ordered Ta0.5Nb0.5N (space group P4/mmm) by GGA-PBE → formation energy from the elements -0.92 eV/atom
3C-SiC by LAK (remark: doubtful: it includes the strain energy of another functional's geometry) → formation energy from the elements -0.30 eV/atom [lab value: formation enthalpy = -65.3 kJ/mol (cubic, beta, 298.15 K)]
In3PSb2 (space group P3m1) by GGA-PBEsol → formation energy from the elements -0.07 eV/atom
W2LiO6 (space group Fm-3m) by GGA-PBE (remark: doubtful: it includes the strain energy of another functional's geometry) → formation energy from the elements -2.22 eV/atom
Al3Sc2YN6 (space group C2) by PET-OMat-S (machine-learned potential) → formation energy from the elements -1.41 eV/atom
InBNP (space group P3m1) by rev-vdW-DF2 → formation energy from the elements 0.21 eV/atom
Ba2ZrPbO6 (space group P4/mmm) by rSCAN (remark: doubtful: it includes the strain energy of another functional's geometry) → formation energy from the elements -2.80 eV/atom
ordered Mg0.5Zn0.5S0.625Se0.375 (space group R3m) by PET-OMat-S (machine-learned potential) → formation energy from the elements -1.04 eV/atom
SnIn4Pd3 (space group P4mm) by PBE+D3(BJ) → formation energy from the elements -0.33 eV/atom
ordered AlAs0.75Sb0.25 (space group P3m1) by GGA-PBEsol → formation energy from the elements -0.32 eV/atom
SbB2As3 (space group P-6m2) by optB88-vdW → formation energy from the elements 0.40 eV/atom
YInAlN3 (space group P-3m1), P-3m1 order with 33% unlike pairs by GGA-PBEsol (remark: doubtful: it includes the strain energy of another functional's geometry) → formation energy from the elements -1.05 eV/atom
AlGaNP (space group R3m) by GGA-PBEsol (remark: doubtful: it includes the strain energy of another functional's geometry) → formation energy from the elements -0.31 eV/atom
ordered In0.75Al0.25As (space group Cc) by PET-OMAD-S (machine-learned potential) → formation energy from the elements -0.25 eV/atom
ordered Al0.5Ga0.5P0.5As0.5 (space group I212121) by GGA-PBEsol → formation energy from the elements -0.42 eV/atom
Sn8Ag3Au5 (space group P-3m1) by r²SCAN (remark: doubtful: it includes the strain energy of another functional's geometry) → formation energy from the elements -0.08 eV/atom